Computed values

ZnNb2B6 (space group P6/mmm) | HSE06 hybrid DFT | K0: 266 GPa